Simulation summary

According to r²SCAN, Ca3Rh6As5 in Pmmn has a V/N of 18 Å³/atom. At the r²SCAN+rVV10 level, CsTiSbO4 in P21/m shows a V/N of 19 Å³/atom. According to r²SCAN, Ba4AgZn3 in Pmm2 has a V/N of 35 Å³/atom. At the r²SCAN level, Pr2Co15Al2 in R-3m shows a V/N of 13 Å³/atom. According to r²SCAN, In4Ga5Sn2 in P2/m has a V/N of 24 Å³/atom. At the r²SCAN level, Nb5W4Mo in P4/mmm shows a V/N of 17 Å³/atom. According to r²SCAN, LaCo2Al3 in Cmcm has a V/N of 17 Å³/atom. At the r²SCAN level, Pd5Cu2Zn2 in Cm shows a V/N of 14 Å³/atom. According to r²SCAN, TiNbMo2 in P4/mmm has a V/N of 16 Å³/atom. At the r²SCAN+rVV10 level, LiH2F3 in Pnma shows a V/N of 8 Å³/atom. At the r²SCAN+rVV10 level, La3YSb3 in C2 shows a V/N of 31 Å³/atom. At the r²SCAN+rVV10 level, ZrVTe4 in P2/m shows a V/N of 28 Å³/atom.